First-principles data

r²SCAN predicts that NaSO₂Br [P2₁/m] (remark: doubtful: it relaxed to a cell whose proportions differ from the given one's by over 8%) has a calculated direct gap Eg,dir of 2.420 eV.
GGA-PBEsol gives a Hf_W center (site 1 of 2) in W₃Mo₃Al₂ [Pmm2] (on 1 of 12 sublattice sites) a mean density of states in a window of roughly ±0.4 eV centred on EF of 0.398 states/eV per atom.
rSCAN gives a (101) slab of TlSe-type TlInTe₂ [I4/mcm] (10.8 Å slab) an ionization potential of 4.88 eV.
GGA-PBEsol predicts that a (010) slab of K₂SrCd₂O₄ [C2/m] (7.4 Å slab) has a surface energy σ of 0.61 J/m^2.
HISS gives a (100) slab of SrCo₂Ga₂ [I4/mmm] (8.3 Å slab) (remark: doubtful: the run may have ended in a false, metastable or unconverged electronic or spin state) a mean density of states in a window of roughly ±0.2 eV centred on EF of 0.234 states/eV per atom and a spin polarization near the Fermi level of 47.82 %.
GGA-PBEsol gives a Co_Ni center (site 1 of 2) in G-phase Ti₆Ni₇Al₁₆ (on 1 of 7 sublattice sites) a mean density of states in a window of roughly ±0.4 eV centred on EF of 0.415 states/eV per atom.
PET-OMat-S (machine-learned potential) predicts that Cr₄AgZnTe₈ [F4̄3m] has an atomic volume of 27.0 Å^3/atom.
GGA-PBEsol gives NdPt [Cmcm] a net magnetization of 1.74 μ_B/atom.
r²SCAN predicts that Bi substituting for Ge in FeGe2 [I4/mcm] (1 in 16) has a unit-cell parameter a of 6.020 Å, a cell parameter along the c axis of 4.970 Å, an average distance from the dopant site to its 15 nearest neighbors of 3.023 Å and a change in cell volume per atom of 4.594 %.
GGA-PBEsol predicts that a (010) slab of CsVSSe₂ [P1̄] (6.6 Å slab) has a surface energy σ of 0.22 J/m^2.
optB88-vdW predicts that Ge substituting for Te in PtTe2 [P-3m1] (1 in 18) (remark: doubtful: it includes the strain energy of another functional's geometry) has a substitution energy of 0.24 eV.
GGA-PBEsol predicts that TiNbAl6 [C2/m] has a softest optical mode frequency at q = 0 (negative if unstable) of 163.0 cm^-1.
GGA-PBEsol gives the (10-11) surface of Ta5Ni8 [R-3m] (8.1 Å film) a calculated electronic band gap of 0.00 eV.
vdW-DF-C09 gives a (010) slab of AgCuAl [P2₁/m] (4.4 Å slab) a work function φ of 4.59 eV.
HISS gives a neutral Ga vacancy (site 4 of 5) in Ga5Al2As6Sb [R3m] (42-atom cell) a calculated max. energy gap near EF of 0.465 eV, a calculated energy gap between occupied and unoccupied states of 0.000 eV and a highest spin magnetic moment among all atomic sites of 0.339 μ_B.
HSE06 predicts that HNiOF [R3m] has a calculated max. energy gap near EF of 5.267 eV, a calculated energy gap between occupied and unoccupied states of 5.267 eV and a highest spin magnetic moment among all atomic sites of 1.742 μ_B.